Computed values

Q: What does DFT-PBEsol give for a neutral Y-on-Sc antisite defect (site 1 of 3) in AlN5Sc3Y in Cm (30-atom cell, μ_i = μ_i(pure element))?
A: The E_f is 0.98 eV.